DFT results

compound  space group  case  functional  remark  result
K2NaSnOF5  I4mm  -  HSE06  -  calculated band gap E$_{g}$ 4.65 eV
Sn6SSeTe4  Cm, monoclinic  -  PBEsol  -  polycrystalline shear modulus in the Voigt-Reuss-Hill approximation 6.95 GPa; VRH Young's modulus 18.07 GPa; Poisson's ratio (Hill) 0.300; longitudinal acoustic velocity (polycrystalline average) 2.075 km s⁻¹; polycrystalline transverse sound velocity 1.108 km s⁻¹; Θ$_{D}$ (elastic) 115.3 K
Sc2AsSb  R-3m  -  SevenNet-l3i5 (machine-learned potential)  -  bulk modulus B 72 GPa
tetragonal XeCl$_{2}$  I4/mmm, No. 139  -  LDA  -  calculated smallest direct gap 2.436 eV
Rb2MnH4  I4/mmm  on the lattice of Rb2MgH4  HSE06  -  highest spin magnetic moment among all atomic sites 3.997 μB
K3SeO4F  P-43m  -  PET-OMat-S (machine-learned potential)  -  lowest q = 0 optical phonon frequency ν$_{opt}$ (minus sign if imaginary) 73.51 cm-1
Cd4HgZnS6  P3m1  on the lattice of Cd4HgZnSe6  PET-OMAD-S (machine-learned potential)  -  C44 17.91 GPa; Poisson's ratio (Hill) 0.255; longitudinal acoustic velocity (polycrystalline average) 3.550 km s⁻¹; polycrystalline transverse sound velocity 2.037 km s⁻¹; Θ$_{D}$ (elastic) 223.8 K
tetragonal Mg$_{2}$CaP$_{2}$  I4/mmm, No. 139  -  HSE06  -  formation energy from the elements -0.83 eV/atom
double perovskite Ba$_{2}$LiO$_{6}$I  -  -  PBEsol  -  density 6.212 g cm⁻³; ⟨d$_{NN}$⟩ 2.121 angstrom; lattice constant a 8.140 angstrom; average nearest-neighbor distance at the 6-coordinate Li site 2.174 angstrom
tetragonal Ni$_{15}$CoFe$_{4}$  P4/mmm, No. 123  -  PBEsol  -  atomic volume 10.6 Å³ per atom
L12 Ir$_{3}$Zr  Pm$\bar{3}$m, No. 221  -  r2SCAN  -  C44 212.8 GPa; Poisson's ratio (Hill) 0.262; longitudinal acoustic velocity (polycrystalline average) 5.344 km s⁻¹; polycrystalline transverse sound velocity 3.034 km s⁻¹; Θ$_{D}$ (elastic) 402.6 K
AgZnGaSe3  Cm  +1% uniaxial strain along [010]  r2SCAN  -  calculated band gap E$_{g}$ 0.54 eV
monoclinic CsIBr  C2/m, No. 12  C2/m order with 100% unlike pairs  PBEsol  -  atomic volume 48.4 Å³ per atom
tetragonal Fe$_{4}$WV$_{5}$  P4/mmm, No. 123  -  PET-OMat-S (machine-learned potential)  -  bulk modulus B 201 GPa
rhombohedral Bi$_{2}$ScKO$_{6}$  R3, No. 146  -  TM  -  electron effective mass m* 0.40 m_e
In2Al6AsPSb6  Cm  -  PBEsol  -  calculated band gap E$_{g}$ 0.15 eV
SrFe2HfO6  P-6m2  -  PBEsol  -  net magnetization 0.98 μ_B/atom
Ti2Pt3  Cmcm  -  HSE06  -  atomic volume 15.5 Å³ per atom
Ti2Fe3Al  P4/mmm  +2% uniaxial strain along [001]  PET-OMat-S (machine-learned potential)  -  strain energy per atom 4.379 meV atom⁻¹; uniaxial tensile stress (negative in compression) 5.456 GPa
monoclinic TaRbCl$_{6}$  C2/m, No. 12  -  r2SCAN  doubtful  electron effective mass m* 1.83 m_e
rhombohedral Al$_{2}$Ag$_{2}$Co  R3m, No. 160  no spin  PBEsol  -  atomic volume 14.7 Å³ per atom
orthorhombic GaAgTeS  I2$_{1}$2$_{1}$2$_{1}$, No. 24  -  r2SCAN  -  density 5.450 g cm⁻³; ⟨d$_{NN}$⟩ 2.463 angstrom; lattice constant a 5.864 angstrom; b-axis length 6.279 angstrom; c-axis lattice parameter 11.16 angstrom; average nearest-neighbor distance at the 4-coordinate Ga site 2.461 angstrom
trigonal ordered Hg$_{0.125}$Cd$_{0.875}$S$_{0.75}$Se$_{0.25}$  P3m1, No. 156  -  PET-OMat-S (machine-learned potential)  -  formation energy from the elements -0.57 eV/atom
cubic NO$_{2}$  Im$\bar{3}$, No. 204  -  CAM-B3LYP  -  calculated band gap E$_{g}$ 7.59 eV